Simulation summary

compound & symmetry & method & elastic stiffness c33 [GPa] & elastic stiffness c44 [GPa] & Poisson's ratio (Voigt–Reuss–Hill average) & longitudinal sound speed in the polycrystalline material [km/s] & transverse sound velocity v$_t$ of the polycrystalline aggregate [km/s] & elastic Debye temperature θ$_D$ [K] \\
\hline
Hg$_2$Zn$_5$S$_7$ & I$\bar{4}$m2 & HSE06 & 96.10 & 38.55 & 0.323 & 4.534 & 2.321 & 278.2 \\
HfTaZr$_2$Ge$_2$ & P4mm & r2SCAN & 302.9 & 59.96 & 0.328 & 4.574 & 2.313 & 289.9 \\
CaNbB$_4$ & P6/mmm & PBEsol & 363.9 & 168.5 & 0.132 & 9.717 & 6.327 & 950.3 \\
La$_2$Rh$_3$Hg & R$\bar{3}$m & r2SCAN & 207.2 & 27.65 & 0.366 & 3.943 & 1.812 & 223.4 \\